Computed values

Formula & Symmetry & System & Method & Remark & Result \\
\hline
HfSSe & - & freestanding sheet & DFT (LDA) & - & mean 2D Young's modulus 77.82 N/m \\
tetragonal KBiNb$_2$O$_6$ & P4/mmm & under 10 GPa & SCAN & - & N(E) within ~0.2 eV of E$_F$ 0.397 states/eV per atom \\
HfZrTiN3 & P3m1 & -0.8% biaxial strain in the (0001) plane & DFT-PBEsol & - & N(E) within ~0.4 eV of E$_F$ 0.336 states/eV per atom; total energy per atom referenced to zero strain 2.230 meV per atom; ⟨σ$_∥$⟩ (tension positive) -4.116 GPa \\
orthorhombic Ag$_3$CuIn$_8$ & C222 & -3% (001) biaxial strain & DFT-r2SCAN & doubtful & N(E) within ~0.4 eV of E$_F$ 0.299 states/eV per atom; total energy per atom referenced to zero strain 20.50 meV per atom \\
B2 nickel monoaluminide & - & uniaxial strain ε = +1% along [110] & DFT-PBEsol & - & N(E) within ~0.2 eV of E$_F$ 0.412 states/eV per atom; ⟨v$_F$⟩ 7.060 10⁵ m/s; total energy per atom referenced to zero strain 0.968 meV per atom; uniaxial stress (tension positive) 2.619 GPa \\
rhombohedral PtNiCu$_2$ & R$\bar{3}$m & - & MACE-MPA-0 (machine-learned potential) & - & min. optical phonon freq. at Γ (imag. as negative) 62.63 1/cm \\
rhombohedral Pd$_2$Fe$_3$ & R$\bar{3}$m & - & DFT-PBE & - & net spin moment 1.82 μB per atom \\
cubic perovskite calcium zirconium oxide & - & - & GW (G0W0 from PBEsol) & - & calculated energy band gap 5.11 eV \\
rhombohedral zinc diiodide & R$\bar{3}$m & - & vdW-DF2 & - & cell volume per atom 36.1 A^3/atom \\
ZrNbN2 & P4/mmm & -1% uniaxial strain along [110] & DFT-PBE & - & cell parameter a 3.174 Å; c-axis length 4.518 Å; ρ$_{calc}$ 7.742 g/cm^3; mean nearest-neighbour distance 2.231 Å; shortest center-to-vertex distance in the Zr coordination polyhedron 2.231 Å; largest Zr–ligand distance in the first coordination shell 2.259 Å \\
triclinic Hf$_2$ZrSn$_3$N$_8$ & P1 & - & r2SCAN+D3(BJ)-ATM & doubtful: it includes the strain energy of another functional's geometry & enthalpy of formation -0.73 eV per atom \\
cubic TiNi$_2$Al & Fm$\bar{3}$m & - & PBE+SOC & - & N(E) within ~0.2 eV of E$_F$ 0.854 states/eV per atom; ⟨v$_F$⟩ 3.023 10⁵ m/s \\
trigonal ordered Ta$_{1.5}$Nb$_{1.5}$C$_2$ & P3m1 & - & DFT-PBE & - & N(E) within ~0.4 eV of E$_F$ 0.347 states/eV per atom \\
GaSbSeTe2 & - & sheet & MACE-MPA-0 (machine-learned potential) & without LO-TO splitting & highest phonon wavenumber at q = 0 (without LO–TO splitting) 205 1/cm \\
Hf3NbAlSi3 & Pm & - & DFT-PBEsol & - & avg. NN distance at the Nb site (7 neighbors) 2.717 Å \\
CoCu3 & Pmmm & +1% biaxial strain in the (001) plane & MEAM (force field) & - & cell volume per atom 11.9 A^3/atom \\